r²SCAN gives Be3CO (R-3) an enthalpy of formation of -0.89 eV per atom.
r²SCAN predicts that Cu2ZrO5 (I4/mcm) has an enthalpy of formation of -1.47 eV per atom.
r²SCAN gives Nb3Ag5 (P-1) an enthalpy of formation of 0.01 eV per atom.
r2SCAN+U predicts that FeSc3O6 (Pcca) has an enthalpy of formation of -3.36 eV per atom.
In the lab, Bi2O3 (P21/c) shows a formation enthalpy of -578 kJ/mol, or -1.198 eV/atom (298 K). r²SCAN gives bismuth trioxide (P3_2) an enthalpy of formation of -1.20 eV per atom.
r²SCAN predicts that LiTmTa5 (P4/nmm) has an enthalpy of formation of 0.04 eV per atom.
r2SCAN+rVV10 gives Sc2Ag3Sb3 (P4mm) an enthalpy of formation of -0.49 eV per atom.
r2SCAN+U+rVV10 gives CuSi2O5 (P2/m) an enthalpy of formation of -2.46 eV per atom.
r2SCAN+U+rVV10 predicts that Ni3SnO5 (Pm) has an enthalpy of formation of -1.45 eV per atom.
r²SCAN gives MgNiFeRuO6 (R3) an enthalpy of formation of -1.64 eV per atom.
r²SCAN predicts that TiTaC (Pmn21) has an enthalpy of formation of -0.69 eV per atom.
r2SCAN+rVV10 predicts that HfIrSiTe6 (P2/m) has an enthalpy of formation of -0.47 eV per atom.